DFT results

low-density non-crystalline InGaZnO4 (mass density 5.24 g/cm³), In atom (bonded to 5 O; 3.12 Å from the defect) at an O vacancy (charge +2; the missing O was bonded to 2 In and 2 Zn; nearest metals Zn at 2.3 Å, Zn at 3.1 Å, In at 3.1 Å and In at 3.2 Å) by HSE06 on r²SCAN geometries (remark: such values missed their lab check, which had only other elements; a learned potential made the glass) => C_Q(¹¹⁵In) -301 MHz